DFT results

Q: What does optB88-vdW//rev-vdW-DF2 give for BH₂I adsorbed on the Mo (321) facet (remark: the same calculation in rev-vdW-DF2 missed its lab check on binding energies)?
A: The harmonic free energy of adsorption at 10 Pa (200 °C) is -1.92 eV, the harmonic free energy of adsorption at 10 Pa (300 °C) is -1.66 eV and the harmonic free energy of adsorption at 10 Pa (400 °C) is -1.40 eV.